First-principles data

unimolecular gas-phase decomposition of Zr(SiH3)Cl3 to ZrCl3 + SiH3 by B2GP-PLYP-D3(BJ)//ωB97X-D3(BJ) (remark: not checked against measurements) => bond dissociation energy at 0 K 2.42 eV
one Pd atom on free-standing pristine monolayer 1T-HfS2, where it lands by r²SCAN+rVV10 => Pd Bader charge 0.03 e, Hirshfeld spin population of Pd, N↑ − N↓ 0.00 μ_B, spin moment of the whole cell (N↑ − N↓) 0 μ_B, nearest-neighbor Pd–S distance 2.35 Å, nearest-neighbor Pd–Hf distance 2.91 Å
freestanding (001)-oriented ZrO2 thin film 6 cation layers thick, cut from the ferroelectric orthorhombic Pca2_1 phase, polar axis c, with 1 × (O²⁻ added on the positive face and O²⁻ taken off on the negative face) per 27 Å² cell, faces named by its polarization as cut by r²SCAN+rVV10 (remark: not checked against measurements; the film left that phase as it relaxed, and what it became depends on the search) => average metal–oxygen bond distance for O bonded to 2 cations at the positively poled surface 2.00 Å, mean Bader charge of 2-coordinate oxygen at the positively polarised face -1.24 e, average metal–oxygen bond distance for O bonded to 3 cations at the positively poled surface 2.14 Å, mean Bader charge of 3-coordinate oxygen at the positively polarised face -1.34 e
SiH3/Rh(211), in-plane cell area 1.07 nm² by r²SCAN+rVV10//rev-vdW-DF2 (remark: the slab's lower magnetic state isn't used) => mean energy of formation per adsorbate from SiH4(g) and H2(g) at 2.8 per nm² -3.28 eV